DFT results

[GGA-PBE] Hf3BC2 in I4/mmm, at 8 GPa: relative change in volume ΔV/V_0 = -3.441 %